First-principles data

- α-cristobalite SiO2(101) surface with 4.9 single silanol groups per nm², band of the O-H stretch of OH bonded to Si (one mode per cell) at the reacting site after the step O-H* + SiMe3(NMe2) → O-SiMe3* + HNMe2, cell area 1.6 nm²: r²SCAN+rVV10 (remark: the product may have lower forms) average length of the bonds undergoing the stretching vibration 0.962 Å, Cartesian interatomic force constant along the bond 49.7 eV/Å²
- amorphous In-Ga oxide (In:Ga = 2:1), In atom (with a share of the trapped electrons; neighbours O at 2.12, 2.19, 2.25 and 2.57 Å; nearest metal In at 2.81 Å; 5.16 Å from the defect) at interstitial H (charge -1; as a hydroxyl; nearest metals Ga at 2.4 Å, In at 2.6 Å, Ga at 2.8 Å, In at 3.0 Å and In at 3.1 Å): HSE06 ΔSCF on r²SCAN geometries (remark: not checked against measurements; a learned potential made the glass; metals trap two of the electrons, and in HSE06 such forms are almost never as stable as charge +1; without the cell's charged background, about 0.2 eV higher per unit of positive charge) In 3d core-level binding energy shift relative to the In average in the defect-free film -0.52 eV
- indium zinc oxide (amorphous, 5 In per 1 Zn), O atom (neighbours In at 2.06 Å (which has 5 O), In at 2.16 Å (5 O), In at 2.32 Å (6 O); 2.36 Å from the defect) at an O vacancy (charge +2; the missing O was bonded to 4 In; nearest metals In at 2.1 Å, In at 2.2 Å, In at 2.4 Å, In at 2.8 Å and In at 3.6 Å): r²SCAN with half a core hole (remark: such values missed their lab check; a learned potential made the glass) O K-edge NEXAFS onset shift referenced to the same atom without the defect -1.14 eV, O K-edge absorption centroid shift relative to the same atom without the defect 0.37 eV
- surface-hydroxylated anatase TiO2(001) (4.7 OH_t/nm²), N atom (bonded to H and 2 C, and to Ti of the surface) of intact adsorbed HNMe2, coverage = 0.78/nm2: HSE06 ΔSCF on r²SCAN+rVV10 geometries (remark: the real surface's full reconstruction is left out; at best metastable, as a reacted form is lower) E_B(N 1s) (adsorbate-free surface E_vac = 0, calibrated to one experimental line) 405.59 eV
- F-doped cubic SrTiO3 (Pm-3m) with 4.17% of the O sites substituted (2.1×10²¹ cm⁻³), non-SOC calculation, ordered array of neutral impurities, host at its undoped r2SCAN lattice constants: TASK on r²SCAN geometries (remark: the same calculation in HSE06 missed its lab check; forms that distort the whole host were lower) electron optical mass (pristine host, rigid-band model, same carrier concentration) 0.803 mₑ, unscreened plasma energy of the undoped host in the rigid-band approximation at the same electron concentration 1.90 eV
- an extra K atom in amorphous Ta50Si20N30, relaxed from the largest voids, mean over sites: PBEsol on r²SCAN geometries (remark: not checked against measurements; a learned potential made the glass) E_sol (ref. bulk K) 3.18 eV
- rupture of the Si–N bond of Si(NH2)F2-NHSiH3 (a molecular model of silicon nitride) by the OH⁻ anion together with the N(CH3)4⁺ cation in water, reactants plus 3 explicit H2O, preformed etchant complex conc. 1 M, associative mechanism: PBE0-D3(BJ)/SMD//B3LYP-D4 (remark: this method missed its lab check; in ωB97M-V/SMD it lies below a neighboring minimum, so is no barrier from that side) Gibbs free energy of TS3 (Si-N bond cleavage and H transfer) relative to the separated reactants at 25 °C 2.4 kJ/mol
- N_O near the a-SiO2/a-InGaZnO4 interface, mixed Ga/In/Zn coordination (1/1/1), 6.5 Å inside a-InGaZnO4 from interface 1: hybrid DFT (HSE06) (remark: one site in one model; a metastable level; the glass itself may hold the carrier; includes a wider rearrangement of the stack; not converged with the cell's size; an unsure charge correction; this method missed its lab check; includes rebonding) ε_vert(+2→+3) − E_VBM(a-InGaZnO4) -0.10 eV, relaxation energy after the vertical transition from charge +2 to +3 2.35 eV, configuration-coordinate difference ΔQ between the +3 and +2 charge states 39.5 amu^½ Å
- gaseous IrCp(C2H4)2, name: (cyclopentadienyl)bis(ethylene)iridium: binary-encounter-Bethe (BEB) theory on G0W0 levels//ωB97X-D3(BJ) (remark: not checked against measurements) total electron-impact ionization cross section at 8 eV 0.135 Å², total electron-impact ionization cross section at 10 eV 1.52 Å², total electron-impact ionization cross section at 12 eV 3.62 Å², total electron-impact ionization cross section at 15 eV 7.48 Å², total electron-impact ionization cross section at 20 eV 14.4 Å², total electron-impact ionization cross section at 30 eV 24.1 Å²
- adsorbed Nb cluster of size n = 3 on Ag(111), lowest-energy geometry found, no chemical reaction with the support: RPBE (remark: the same calculation in r2SCAN+rVV10 missed its lab check) energy released per atom when isolated adatoms aggregate into the cluster (positive if exothermic) 1.99 eV, detachment energy of one atom to an isolated adatom 2.76 eV, E_f/atom, referenced to the bulk metal 2.25 eV, E_b = (E_slab + n E_atom − E_cluster/slab)/n 4.14 eV
- amorphous mixed oxide of indium, gallium and zinc in the atomic proportions 2:3:1, O atom (bonded to 1 In and 2 Ga; 2.52 Å from the defect) at an O vacancy holding two H (charge +2; as one H on metal and a hydroxyl; the missing O was bonded to 2 In and 1 Ga; nearest metals Ga at 1.8 Å, In at 2.1 Å, In at 2.5 Å, Ga at 2.9 Å and Zn at 3.1 Å): DFT (r2SCAN) (remark: not checked against measurements; a learned potential made the glass; without the cell's charged background, about 0.2 eV higher per unit of positive charge; with the core hole its sign may differ) initial-state ΔBE(O 1s) vs. the O mean in the defect-free film 0.20 eV, initial-state chemical shift of the O 1s XPS binding energy from the same atom's defect-free value 0.49 eV
- wurtzite Al0.75Sc0.25N with O on 6.25% of the anion sites and compensating vacancies on 2.08% of the cation sites, (0001) film at -1% biaxial strain, one quasi-random Al35Sc12N45O3 cell, uniform polarization reversal through the layered hexagonal structure: DFT (PBEsol) (remark: the same calculation in r2SCAN+rVV10 missed its lab check; real films switch at far lower fields) E_c,int from the path's maximum slope, forward direction 28.9 MV/cm, intrinsic E_c from the steepest slope of the path (backward) 27.7 MV/cm
- AlH(CH3)Cl* dissociating to Al(CH3)Cl* + H* on Al/Cu-terminated θ-CuAl2(101): harmonic transition-state theory on rev-vdW-DF2 (remark: this method missed its lab check on barriers) log10 k_fwd (s⁻¹) at 200 °C 11.8, log10 k_fwd (s⁻¹) at 300 °C 12.2, log10 k_fwd (s⁻¹) at 400 °C 12.5, lg(k_rev/s⁻¹) at 300 °C, site-normalised, unit coverages 10.5, log10 of the reactive sticking coefficient at 300 °C 0.0
- Mo atom inserted into amorphous MgAl2O4, total charge 0, sample mean over the set of cells: r²SCAN+rVV10 on r²SCAN geometries (remark: not checked against measurements; a learned potential made the glass; charge or spin leaves the guest in some cells; an electronic state is unsure; a lower path may be missing) diffusion barrier for 10 Å of travel starting at the global-minimum site 3.39 eV
- bare, unpassivated amorphous Al2O3, surface Al atom (bonded to 3 O, and to F of the adsorbate; 0.2 Å below the adsorbate-free surface's top heavy atom) beside reacted WF6 (split into F5W (on Al and O) and F (on Al)), coverage = 0.90/nm2: r²SCAN on r²SCAN+rVV10 geometries (remark: one small patch, and a learned potential made the glass; other products may be lower) Q_Bader of Al (ground state) 2.48 e, Bader atomic charge q(Al) in the core-hole final state, hole charge counted 2.98 e
- bare Al(111), F atom (in F4W; bonded to W) of the adsorbed product of the step WF5* → WF4* + F* (earlier: WF6 dissociates at its bond to F), coverage 0.91 per nm²: PBEsol ΔSCF on r²SCAN+rVV10 geometries (remark: its lab check passed, but had no case like this; not fully relaxed in its magnetic state; may be in another magnetic state; the product may have lower forms) E_B(F 1s) (E_F = 0, calibrated to one experimental line) 684.54 eV
- wurtzite GaN (P63mc), Si on Ga's site next to a vacancy of Ga, charge 0, C1 symmetry, local vibrational mode: the 7th highest of 7, in a phonon gap: DFT (r2SCAN) (remark: the ground state's spin is unsure) kinetic energy distribution (KED) fraction for the Si atom in the defect 0.43, highest single-atom kinetic energy fraction of the mode among 3 N neighbors at 1.80 Å from the defect Si atom 0.11, mode kinetic energy fraction on N at 1.80 Å from the defect Si atom (2nd highest value among 3 such neighbors) 0.08, fraction of the mode's kinetic energy on an N atom 1.80 Å from the defect's Si (3rd largest fraction among 3 such atoms) 0.04, fractional contribution to the mode kinetic energy from a Ga atom in the neighbourhood of the defect 0.03, fractional contribution to the mode kinetic energy from a N atom in the neighbourhood of the defect 0.03
- amorphous mixed oxide of indium, gallium and zinc in the atomic proportions 5:1:6, O atom (neighbours Zn at 1.94 Å (which has 4 O), Zn at 2.08 Å (5 O), In at 2.12 Å (6 O)), sample 7, generated by quenching, no defect introduced: DFT (r2SCAN) (remark: not checked against measurements; a learned potential made the glass) initial-state ΔBE(O 1s) vs. the O mean in the defect-free film -0.41 eV
- CoCl2(10-14) with one added CoCl2 unit, reaction Co(en)* + 2 Cl* → CoCl2(en)(g) (en = ethylenediamine) at the added Co atom (originally bonded to 4 Cl), 1.49 nm² cell: rev-vdW-DF2//r²SCAN+rVV10 (remark: not checked against measurements; its electronic state is in doubt) E_des(etch product) 1.50 eV
- clean (110) surface of copper, band of the symmetric Cu-O stretch of O bonded to two Cu and Mo (one mode per cell) at the reacting site after the step MoO2Cl2 → MoO2Cl* + Cl*, cell area 1.1 nm²: rev-vdW-DF2 (remark: not checked against measurements; the product may have lower forms) absolute IR intensity A per cell (E-field perpendicular to the surface) 1.4 km/mol
- zinc blende ZnO with Mn on 8.33% of the cation sites, stress-free, one quasi-random Zn44Mn4O48 cell: HSE06 on r²SCAN+rVV10 geometries (remark: not checked against measurements) ΔE_v relative to wurtzite (anion alignment) 0.15 eV, conduction band edge position relative to the wurtzite conduction band edge, aligned at the anions -0.11 eV
- atomic Rh adsorbed on Si-terminated MnP-type RhSi(011) (axes b < a < c) precovered with 7.6 Cl per nm², 1.58 nm² cell: optB88-vdW//rev-vdW-DF2 (remark: the same calculation in rev-vdW-DF2 missed its lab check on clean surfaces; the surface itself rearranges) formation energy referenced to solid Rh 0.15 eV, E_ads − E_ads(clean surface), positive if weaker -0.50 eV
- trigonal Cu2Al3 (P-3m1), free-standing 1.84 nm thick (10-10) film, 16 atomic planes, both outermost planes Al, [0001] transport at 300 K: DFT (r2SCAN) (remark: not checked against measurements) Sharvin conductance per unit width with E_F shifted by -0.2 eV 8.61 G₀/nm, Sharvin conductance per unit width with E_F shifted by -0.1 eV 8.72 G₀/nm, Sharvin conductance per unit width with E_F shifted by +0.1 eV 8.29 G₀/nm, Sharvin conductance per unit width with E_F shifted by +0.2 eV 7.54 G₀/nm
- Zr at a Σ = 13 (510)[001] symmetric tilt GB in body-centred cubic Mo, area per solute atom of 0.76 nm²: DFT (PBEsol) (remark: only its sign in r2SCAN was checked against measurements) Δ(2γ_int) per solute atom in the Rice-Wang model, solute at its most stable site on either fracture surface (negative = embrittling) -0.06 eV
- the reaction Si3H8* → SiH3SiHSiH3* + H* on Si-terminated TaSi2(10-12) precovered with 11.8 Si per nm², 1.53 nm² cell: RPBE//rev-vdW-DF2 (remark: not checked against measurements) ΔE_rxn (species adsorbed separately) -1.42 eV
- paratellurite (tellurium(IV) oxide), Ag_Te: DD-RSH-CAM q_max (stable charge states) 1 e, minimum stable charge state -3 e
- ZrSi2 (Cmcm), Cl migration by the interstitial mechanism, at rest Cl takes a site of Si and pushes that atom out, in the fastest direction, along [100]: PBEsol + harmonic transition-state theory on rescaled r²SCAN geometries and vibrations (remark: not checked against measurements; one saddle of the network is mostly a move of host atoms, with an assumed prefactor; most of the impurity would be trapped at vacancies, so a measured diffusivity would be lower; reaching this path from the most stable site may cost more) common logarithm of the diffusion constant in m² s⁻¹ at 100 °C -23.0, common logarithm of the diffusion constant in m² s⁻¹ at 400 °C -15.9, common logarithm of the diffusion constant in m² s⁻¹ at 800 °C -12.6, Arrhenius activation energy E_a of diffusion at 400 °C 1.18 eV, log10 of the diffusion pre-exponential factor D_0 (m²/s) at 400 °C -7.0
- cubic platinum dialuminide (PtAl2) (Fm-3m), Mn_Pt, chemical potentials bounded by the elemental phases or spontaneous vacancy formation, competing compounds not considered: PBEsol on r²SCAN geometries (remark: not checked against measurements) dissolution energy of Mn from bulk Mn (Pt-rich) 3.37 eV, dissolution energy of Mn from bulk Mn (Al-rich) 0.78 eV
- cubic gallium(III) antimonide (GaSb) (F-43m), interstitial H at the Ga core of the 30° Shockley partial, Burgers vector 1/6⟨112⟩, line along ⟨110⟩, glide plane (111), core structure: glide set, with its core atoms paired along the line, one defect per 17.3 Å of line: HSE06 on r²SCAN geometries (remark: the same calculation in r2SCAN missed its lab check in Si; includes the potential of a charged line, which depends on the cell; an electronic state is unsure) binding energy to the dislocation in charge state +1 (positive = attractive) 1.33 eV
- zinc-blende GaAs (F-43m), Ni on Ga's site, neutral, 3 unpaired electrons: DFT (PBEsol) (remark: from a small supercell, whose images affect the defect strongly; sensitive to a small gap between the defect's levels) minimum principal value of the onsite force-constant tensor Φ_ii of the nickel atom 9.1 eV/Å², on-site force constant of Ni along the intermediate principal axis 9.4 eV/Å², largest eigenvalue of the on-site force-constant matrix of Ni 9.4 eV/Å²
- surface reaction in which Rh(cod)(Cp)* splits into Rh(cyclo[CH2CH2CHCHCH2CHCHCH])(Cp)* and H* on a Rh(100) slab, cod: 1,5-cyclooctadiene: harmonic transition-state theory on rev-vdW-DF2 (remark: this method missed its lab check on barriers; an adsorbate's ring lies on the surface, and has nearly left its metal) lg(k_rev/s⁻¹) at 300 °C, site-normalised, unit coverages -11.9
- gaseous CrCp(NH2)⁻, sextet, anion of: amido(cyclopentadienyl)chromium: ωB97X-D3(BJ) Cr partial atomic charge (Hirshfeld) 0.10 e, Hirshfeld charge on the Cp ligand -0.63 e, Hirshfeld partial charge on the amido ligand -0.47 e, unpaired spin population on chromium from Hirshfeld analysis 4.61, Hirshfeld spin population on the Cp ligand 0.27, Hirshfeld N_α − N_β for the amido ligand 0.12